Simulation summary

orthorhombic perovskite NdTiO3, temp. 600 K; r²SCAN+U; Λ_median of heat-carrying phonons 18 nm; median group velocity of heat-carrying phonons 2.9 km/s; median τph (heat carriers) 5.4 ps